harmonic transition-state theory on optB88-vdW//rev-vdW-DF2 run on bond scission in TaF₅* yielding TaF₄* + F* on Si-terminated TaSi₂(10-12) after adsorption of an additional 15.7 Si atoms nm⁻², in-plane cell area 1.53 nm² (remark: the same calculation in rev-vdW-DF2 missed its lab check on clean surfaces' barriers; the surface itself rearranges; the layer rearranges into a lower form than its reference; an adsorbed state may be short-lived; the layer has a lower arrangement that the search missed; the layer is metastable) finished: log10 of the forward rate coefficient in s⁻¹ at 200 °C = 12.8, log10 of the forward rate coefficient in s⁻¹ at 300 °C = 12.7, log10 of the forward rate coefficient in s⁻¹ at 400 °C = 12.7
harmonic transition-state theory on rev-vdW-DF2 run on reaction Al(N(CH3)2)3* → Al(N(CH3)2)2* + N(CH3)2* on Al/Sc-terminated Al3Sc(111) precovered with 2.0 Me-amd per nm², 2.03 nm² cell, Me-amd: N,N'-dimethylacetamidinate (remark: this method missed its lab check on clean surfaces' barriers; may be too fast, as any rise to the separated fragments isn't counted) finished: log10 of the forward rate coefficient in s⁻¹ at 200 °C = 6.0, log10 of the forward rate coefficient in s⁻¹ at 300 °C = 7.3, log10 of the forward rate coefficient in s⁻¹ at 400 °C = 8.1, log10 of the reactive sticking probability at 300 °C, assuming no blocking by the layer = -0.1
harmonic transition-state theory on optB88-vdW//rev-vdW-DF2 run on CH₂C(O)CHCC* + O* -> CHC(O)CHCC* + OH* on Rh (100) (remark: the same calculation in rev-vdW-DF2 missed its lab check on barriers; the barrier may be too low, as DFT didn't follow the whole path) finished: log10 of the forward reaction rate per site in s⁻¹ at unit coverages and 200 °C = -2.2, log10 of the forward reaction rate per site in s⁻¹ at unit coverages and 300 °C = 0.3, log10 of the forward reaction rate per site in s⁻¹ at unit coverages and 400 °C = 2.0, log10 of the reverse reaction rate per site in s⁻¹ at unit coverages and 300 °C = 3.8
harmonic transition-state theory on optB88-vdW//rev-vdW-DF2 run on SiBrI₂(ads) → SiI₂(ads) + Br(ads) on tetragonal MoSi₂(110) (Mo/Si termination) (remark: the same calculation in rev-vdW-DF2 missed its lab check on barriers) finished: log10 of the forward rate coefficient in s⁻¹ at 200 °C = 9.3, log10 of the forward rate coefficient in s⁻¹ at 300 °C = 9.9, log10 of the forward rate coefficient in s⁻¹ at 400 °C = 10.2, log10 of the reverse reaction rate per site in s⁻¹ at unit coverages and 300 °C = 8.3
harmonic transition-state theory on r2SCAN+rVV10//rev-vdW-DF2 run on the reaction Al(iPr-amd)* → Al* + iPr-amd* on Al/Cu-terminated η2-CuAl(001) (axes b < c < a), iPr-amd: N,N'-diisopropylacetamidinate (remark: the same calculation in rev-vdW-DF2 missed its lab check on barriers) finished: log10 of the forward rate coefficient in s⁻¹ at 200 °C = 4.1, log10 of the forward rate coefficient in s⁻¹ at 300 °C = 5.6, log10 of the forward rate coefficient in s⁻¹ at 400 °C = 6.6, log10 of the reverse reaction rate per site in s⁻¹ at unit coverages and 300 °C = 2.6
harmonic transition-state theory on optB88-vdW//rev-vdW-DF2 run on surface reaction SiH₂Cl₂_ad → SiH₂Cl_ad + Cl_ad on Si-terminated CoSi₂(111) in the presence of 5.4 coadsorbed Co per nm², in-plane cell area 1.12 nm² (remark: the same calculation in rev-vdW-DF2 missed its lab check on clean surfaces' barriers; an adsorbed state may be short-lived; it may split as it lands; the barrier may be far too high, as the path may not begin at the reactant's lowest pose; the program warned about an electronic state) finished: log10 of the forward rate coefficient in s⁻¹ at 200 °C = -5.9, log10 of the forward rate coefficient in s⁻¹ at 300 °C = -2.7, log10 of the forward rate coefficient in s⁻¹ at 400 °C = -0.4
harmonic transition-state theory on optB88-vdW//rev-vdW-DF2 run on SiH₂I₂(ad) → SiHI₂(ad) + H(ad) on Co/Si-terminated CoSi(100) precovered with 8.5 × 10¹⁴ Cl atoms/cm², in-plane cell area 1.17 nm² (remark: the same calculation in rev-vdW-DF2 missed its lab check on clean surfaces' barriers; the surface itself rearranges; it may split as it lands; the layer rearranges into a higher form than its reference, and a lower one may exist) finished: log10 of the forward rate coefficient in s⁻¹ at 200 °C = -10.5, log10 of the forward rate coefficient in s⁻¹ at 300 °C = -6.5, log10 of the forward rate coefficient in s⁻¹ at 400 °C = -3.7
harmonic transition-state theory on RPBE//rev-vdW-DF2 run on SiH₂I₂_ads → SiHI₂_ads + H_ads on silicon-terminated Mo₅Si₃(110) (remark: it probably has a faster way to split; further bonds break past the saddle) finished: log10 of the forward rate coefficient in s⁻¹ at 200 °C = 4.9, log10 of the forward rate coefficient in s⁻¹ at 300 °C = 6.4, log10 of the forward rate coefficient in s⁻¹ at 400 °C = 7.4, log10 of the reverse reaction rate per site in s⁻¹ at unit coverages and 300 °C = -1.0, common logarithm of the reaction probability per molecule striking the surface from the gas at 300 °C = -7.1
harmonic transition-state theory on rev-vdW-DF2 run on CH₃NH₂_ads → CH₂NH₂_ads + H_ads on aluminum-terminated Ni₂Al₃(10-11) (remark: this method missed its lab check on barriers) finished: log10 of the forward rate coefficient in s⁻¹ at 200 °C = -0.7, log10 of the forward rate coefficient in s⁻¹ at 300 °C = 1.5, log10 of the forward rate coefficient in s⁻¹ at 400 °C = 3.1, log10 of the reverse reaction rate per site in s⁻¹ at unit coverages and 300 °C = -2.9, common logarithm of the reaction probability per molecule striking the surface from the gas at 300 °C = -4.2
harmonic transition-state theory on rev-vdW-DF2 run on reaction IrCp(CO)2* → IrCp(CO)* + CO* on Ir(100) (remark: this method missed its lab check on barriers; an adsorbate's ring lies on the surface, and has nearly left its metal; it probably has a faster way to split; no saddle, as the path falls straight to the products) finished: log10 of the forward rate coefficient in s⁻¹ at 200 °C = 11.6, log10 of the forward rate coefficient in s⁻¹ at 300 °C = 11.8, log10 of the forward rate coefficient in s⁻¹ at 400 °C = 12.0, log10 of the reverse reaction rate per site in s⁻¹ at unit coverages and 300 °C = 7.7
harmonic transition-state theory on rev-vdW-DF2 run on reaction Ta(N(CH3)2)4(NH)* + H* → Ta(N(CH3)2)3(NH)* + HN(CH3)2* on N-terminated ε-TaN(10-11) (remark: this method missed its lab check on barriers) finished: log10 of the forward reaction rate per site in s⁻¹ at unit coverages and 200 °C = -10.7, log10 of the forward reaction rate per site in s⁻¹ at unit coverages and 300 °C = -6.6, log10 of the forward reaction rate per site in s⁻¹ at unit coverages and 400 °C = -3.7, log10 of the reverse reaction rate per site in s⁻¹ at unit coverages and 300 °C = -16.8
harmonic transition-state theory on rev-vdW-DF2 run on the reaction (CH3)2NNH2* → CH3N(CH2)NH2* + H* on Ru(0001) precovered with 4.9 C2H5 per nm², 1.02 nm² cell (remark: this method missed its lab check on clean surfaces' barriers; the layer has a lower arrangement that the search missed; the search may have missed a lower arrangement of the layer; may be too fast, as any rise to the separated fragments isn't counted) finished: log10 of the forward rate coefficient in s⁻¹ at 200 °C = 5.0, log10 of the forward rate coefficient in s⁻¹ at 300 °C = 6.2, log10 of the forward rate coefficient in s⁻¹ at 400 °C = 7.1
harmonic transition-state theory on optB88-vdW//rev-vdW-DF2 run on the reaction NiCp(NO)* → Ni(NO)* + (Cp)* on Si-terminated NiSi2(111) precovered with 7.8 Cl per nm², 1.15 nm² cell (remark: the same calculation in rev-vdW-DF2 missed its lab check on clean surfaces' barriers; an adsorbed state may be short-lived; the surface itself rearranges; the layer rearranges into a higher form than its reference, and a lower one may exist; only an estimate, as no saddle converged; may be too fast, as any rise to the separated fragments isn't counted) finished: log10 of the forward rate coefficient in s⁻¹ at 200 °C = 0.8, log10 of the forward rate coefficient in s⁻¹ at 300 °C = 2.4, log10 of the forward rate coefficient in s⁻¹ at 400 °C = 3.5
harmonic transition-state theory on RPBE//rev-vdW-DF2 run on reaction MoCpCl* → MoCl* + (Cp)* on Mo(110) (remark: an adsorbate's ring lies on the surface, and has nearly left its metal) finished: log10 of the forward rate coefficient in s⁻¹ at 200 °C = 8.7, log10 of the forward rate coefficient in s⁻¹ at 300 °C = 9.4, log10 of the forward rate coefficient in s⁻¹ at 400 °C = 10.0
harmonic transition-state theory on rev-vdW-DF2 run on reaction Ni(CH2CHCH2)(Cp)* → Ni(CH2CHCH)(Cp)* + H* on Ni/Si-terminated NiSi(111) precovered with 2.6 Si per nm², in-plane cell area 1.16 nm² (remark: this method missed its lab check on clean surfaces' barriers; may be too fast, as any rise to the separated fragments isn't counted) finished: log10 of the forward rate coefficient in s⁻¹ at 200 °C = 1.8, log10 of the forward rate coefficient in s⁻¹ at 300 °C = 3.8, log10 of the forward rate coefficient in s⁻¹ at 400 °C = 5.2
harmonic transition-state theory on optB88-vdW//rev-vdW-DF2 run on reaction SiCl4* → SiCl3* + Cl* on Si-terminated C54-TiSi2(111) precovered with 3.3 (Cp) per nm², in-plane cell area 1.82 nm² (remark: the same calculation in rev-vdW-DF2 missed its lab check on clean surfaces' barriers; may be too fast, as any rise to the separated fragments isn't counted) finished: log10 of the forward rate coefficient in s⁻¹ at 200 °C = 2.6, log10 of the forward rate coefficient in s⁻¹ at 300 °C = 4.5, log10 of the forward rate coefficient in s⁻¹ at 400 °C = 5.9, log10 of the reactive sticking probability at 300 °C, assuming no blocking by the layer = -6.8